First-principles data

r2SCAN+SOC run on K3In2Br5 (I4/mmm), +2.25% shear strain between [110] and [001] finished: ΔE vs. the undeformed cell = 0.200 meV atom⁻¹, shear stress component = 0.079 GPa
rVV10 run on In2PbGeTe2 (Cm), +3% biaxial strain in the (001) plane finished: ΔE vs. the undeformed cell = 11.70 meV atom⁻¹, average of the two in-plane principal stresses (tension taken as positive) = 1.619 GPa
DFT (r2SCAN) run on ordered In0.6Al0.4P (I-4m2, tetragonal), -1% equibiaxial strain in (001) finished: ΔE vs. the undeformed cell = 1.643 meV atom⁻¹, average of the two in-plane principal stresses (tension taken as positive) = -1.130 GPa
optB86b-vdW run on K2NiF4-type Ca2SiO4 (I4/mmm), +2% biaxial strain in the (100) plane finished: ΔE vs. the undeformed cell = 7.828 meV atom⁻¹, average of the two in-plane principal stresses (tension taken as positive) = 6.003 GPa